DFT results

crystal	case	functional	remark	nearest-neighbour Ni–O distance, charge state +1 [Å]	distance of the Ni atom from the lattice site, charge +1 [Å]	nearest-neighbour Ni–O distance, charge state -1 [Å]	distance of the Ni atom from the lattice site, charge -1 [Å]	nearest-neighbour Ni–O distance, charge state -2 [Å]	distance of the Ni atom from the lattice site, charge -2 [Å]
fluorite ceric oxide	Ni incorporated on the Ce sublattice	r2SCAN meta-GGA	this charge state isn't settled	1.87	0.92	1.79	1.10	1.85	1.21